[r²SCAN+rVV10] silver aluminium sulfide (Pna21), no spin: formation energy = -0.9 eV per atom
[r²SCAN] lanthanum disilicide (P4332): formation energy = -0.5 eV per atom; vs measured: LaSi2 (I41/amd): formation enthalpy -44.4 kcal/mol (298 K)
[r²SCAN] Na3Ga2(PO4)2F3 (Cmcm): formation energy = -2.6 eV per atom
[BEEF-vdW] La3 Li3 Pd2 Ru1 (P-62m): formation energy = -0.4 eV per atom
[r²SCAN] Li3Sb(OH)6Cl2 (R-3m): formation energy = -1.5 eV per atom
[r²SCAN] Re3 V1 Zr2 (R-3m): formation energy = -0.4 eV per atom
[r²SCAN] Fe4GaAl6 (I4mm), no spin: formation energy = 0.0 eV per atom
[r²SCAN] Ge1 Na2 O6 Te1 (R3): formation energy = -1.7 eV per atom
[r²SCAN+rVV10] Ba4SmSbS4 (I4/m): formation energy = -2.2 eV per atom
[r²SCAN+rVV10] Co6 Hf9 Sb10 (P-4): formation energy = -0.6 eV per atom
[r²SCAN+D4] Bi1 Br1 Cd1 O2 (P4mm): formation energy = -1.3 eV per atom
[r²SCAN+rVV10] Bi14 La1 O8 Se16 Tc1 (P4mm): formation energy = -0.8 eV per atom
[r²SCAN+rVV10] As4 Ga1 Ge3 (P4332): formation energy = 0.0 eV per atom
[r²SCAN] Sr4AgO6 (C2/c): formation energy = -2.2 eV per atom
[r²SCAN] Pt5Au4B (Cmcm): formation energy = 0.0 eV per atom
[r²SCAN+U] Cu2 Li1 Nd5 O42 S6 Ta1 Te6 (P1): formation energy = -2.1 eV per atom